{"compound": "bare Mo(110) surface", "system": "surface Mo atom (bonded to 10 Mo, and to N of the adsorbate; 0.1 Å above the adsorbate-free surface's top heavy atom; one of 2 alike) beside the adsorbed product of the step SiH3(NiPr2) → SiH3* + NiPr2*, coverage 0.89 per nm²", "method": "RPBE ΔSCF on r²SCAN+rVV10 geometries", "remark": "its lab check passed, but had no case like this; the product may have lower forms", "Mo 3d5/2 XPS peak position on a Fermi-referenced binding-energy scale calibrated with one measured line [eV]": 227.79, "Mo 3d5/2 chemical shift referenced to the substrate's own Mo 3d5/2 line [eV]": -0.11}
{"compound": "amorphous HfO2", "system": "one N2 molecule", "method": "r²SCAN+rVV10", "remark": "not checked against measurements; a learned potential made the glass; for the intact gas, which may also react with the glass; in some cells the gas reacts beyond the saddle, or a lower path may be missing, or the gas is partly an ion, which semilocal DFT favours, or the gas only turns or shifts at the saddle", "median permeation activation energy EP (5 cells, maximum along the most favorable pathway through the glass, measured from the free gas) [eV]": 4.73, "activation energy for permeation with ZPE correction (peak of the most favourable route through the glass, measured from the free gas, median across 5 cells) [eV]": 4.81, "median of ETS − E_min for diffusion over 5 cells (TS: highest point of the easiest path through the glass, min: lowest-energy site) [eV]": 3.53, "diffusion barrier height ΔE‡ + ΔZPE (highest point of the easiest path through the glass minus the lowest site, median of 5 cells) [eV]": 3.54}
{"compound": "Ta in place of one Al atom 4.4 Å below the Al/Ir-terminated IrAl(110) surface", "method": "rev-vdW-DF2", "remark": "this method missed its lab check on pure metals", "E_f(Ta_Al) with respect to solid Ta and Al [eV]": 1.30}
{"compound": "a free-standing (011) film of 8 cation layers cut from polar orthorhombic (Pca21) Hf0.5Zr0.5O2", "system": "polar axis c, Hf and Zr in alternate planes, at -3% biaxial strain, with 1 × (OH⁻ added on the positive face and H⁺ added on the negative face) per 35 Å² cell", "method": "r²SCAN+rVV10", "remark": "not checked against measurements", "cation interlayer relaxation Δd_7,8 vs. bulk (counted from the P+ surface) [%]": -9.5}
{"compound": "the bcc Mo(110) / about 10 Å of melt-quenched Ta3SiN2 / bcc Mo(110) junction", "system": "the lowest in energy of 3 small samples, listed from the bottom up, close-packed rows parallel", "method": "PBEsol + Landauer transport", "remark": "the same calculation in r2SCAN missed its lab check on sharp joins of pure metals; a learned potential made the glass", "area-specific resistance [fΩ m²]": 3.54, "mean electron reflectance [%]": 80.9, "Landauer conductance per unit cross-sectional area [×10¹⁵ S/m²]": 0.2288}
{"compound": "amorphous MoO₃ slab with a surface OH density of 4.1 per nm², modeling the native oxide on molybdenum", "system": "reaction MoCl5 → MoCl4* + Cl* at a full inhibitor layer of 3-hexyne (bound by hexyne + H* → C6H11*; 2.7 per nm²), 1.46 nm² cell", "method": "optB88-vdW//r²SCAN+rVV10", "remark": "not checked against measurements; an unconfirmed saddle; may be too low, as electrons probably enter the slab's coarsely sampled conduction band; one patch of a glass that a learned potential made", "ΔE‡ relative to the separated reactants [eV]": -1.07, "ΔETS, inhibited minus uninhibited surface, each at its best site [eV]": -0.19}
{"compound": "the aqueous cleavage of the Si-O bond of SiH(OH)2-OSiH3 (a cluster model of hydrogen silsesquioxane) by HF with H3O⁺", "system": "3 further explicit waters, etchant at 1 mol/L, its parts already together, associative path", "method": "ωB97M-V/SMD//B3LYP-D4", "remark": "this method missed its lab check", "complexation free energy at 25 °C (reactant complex minus separated reactants) [kJ/mol]": 29.7, "Gibbs free energy of the first transition state (Si-F bond formation and H transfer) relative to the separated reactants at 25 °C [kJ/mol]": 58.9, "G(first intermediate, adduct) − G(separated reactants) at 25 °C [kJ/mol]": 42.7, "ΔG‡(TS2, H transfer) measured from the separated reactants at 25 °C [kJ/mol]": 45.0, "ΔG(IM2) relative to isolated reactants (adduct, T = 25 °C) [kJ/mol]": 35.7, "product-complex free energy at 25 °C, referenced to the free reactants [kJ/mol]": 11.3}
{"compound": "gaseous ZrMe", "method": "ωB97M(2)//PBE0-D3(BJ)", "remark": "a ground state's spin is unsure", "energy of the quartet relative to the doublet [kJ/mol]": 8.7}
{"compound": "aqueous cleavage of the Si-O bond of Si(OH)3-OCH3 (a cluster model of deposited SiO2) by F⁻", "system": "3 further explicit waters, etchant at 1 mol/L, associative path", "method": "DLPNO-CCSD(T)/CBS//B3LYP-D4 plus ωB97M-V/SMD solvation", "remark": "this method missed its lab check", "ΔG‡ at 25 °C (maximum rise in G from the reactants or any prior minimum) [kJ/mol]": 74.8, "common logarithm of the transition-state theory (TST) rate per bond per second in 1 molar etchant at 25 °C": -0.3}
{"compound": "H₂(a) → 2 H(a) over Ir(111) predosed with Zn to 15.5 atoms/nm²", "system": "1.03 nm² cell", "method": "rev-vdW-DF2", "remark": "not checked against measurements", "energy change of the surface reaction, each species adsorbed on its own [eV]": 0.85}
{"compound": "a free-standing (001) film of 6 cation layers cut from polar orthorhombic (Pca21) ZrO2", "system": "polar axis c, at +3% biaxial strain, with 1 × (OH⁻ added on the positive face and H⁺ added on the negative face) per 28 Å² cell", "method": "HSE06 on r²SCAN+rVV10 geometries", "remark": "not checked against measurements; sensitive to the arrangement of H", "E_vac(P+ face) − E_vac(P− face) [eV]": 0.54}
{"compound": "(111)-oriented polar orthorhombic Hf₀.₅Zr₀.₅O₂ (space group Pca2_1) between short-circuited (0001)-oriented ruthenium electrodes", "system": "6 cation planes thick, ordered alloy, hcp Ru strained to fit the film, abrupt single-domain model, polarization counted from cubic fluorite, with La in place of all the outermost cations and 1/2 O removed for each outermost cation at its top interface, polarized away from the top interface", "method": "r²SCAN+rVV10", "remark": "not checked against measurements", "out-of-plane polarisation at the film centre normalised to the bulk value [%]": 89}
{"compound": "reactant complex of the gas-phase reaction Si(CH3)3(N(CH3)2) + SiF(OH)(OSiH3)2 → Si(CH3)3(OSiF(OSiH3)2) + HN(CH3)2", "system": "singlet; second reactant: a molecular model of a silanol beside a fluoride; surface modeled: silica", "method": "ωB97X-D3(BJ)", "ΔS(298 K, 1 bar) relative to separated reactants [J/(mol K)]": -205.3, "overall charge on the first reactant's atoms by Hirshfeld (stockholder) partitioning [e]": 0.18}
{"compound": "aqueous Si-N acid hydrolysis of Si(NH₂)F₂-NH₂ (SiN cluster model) with H₃O⁺", "system": "3 further explicit waters, etchant at 1 mol/L, associative path", "method": "DLPNO-CCSD(T)/CBS//B3LYP-D4 plus ωB97M-V/SMD solvation", "remark": "this method missed its lab check; no saddle was found, so a constrained structure stands in for it; in ωB97M-V/SMD it lies below a neighboring minimum, so is no barrier from that side", "free energy of the Si–O bond-forming transition state TS1 relative to the isolated reactants at 25 °C [kJ/mol]": 26.9}
{"compound": "dangling bond of C3≡Si• type near the SiO₂/4H-SiC(112̄0) interface", "system": "0.8 Å into the 4H-SiC from interface 2, total charge +1, reaction: Si-H + H in a bond of the channel → bare Si + H2", "method": "HISS", "remark": "one path at one site in one model; an end point may not be fully relaxed; a higher saddle may be missing; more than one step, with one saddle converged; the path dips below its start; the same calculation in HSE06 missed its lab check", "activation barrier in the forward direction [eV]": 0.92}
{"compound": "two-atom system of uncharged P and Ru in free space", "system": "lowest electronic state found, relative to the separate atoms", "method": "scalar-relativistic r²SCAN", "remark": "not checked against measurements", "E_int at R = 0.5 Å [eV]": 1223.1, "E_int at R = 0.6 Å [eV]": 700.5, "E_int at R = 0.7 Å [eV]": 426.1, "E_int at R = 0.8 Å [eV]": 265.5, "E_int at R = 0.9 Å [eV]": 164.5, "E_int at R = 1 Å [eV]": 99.71}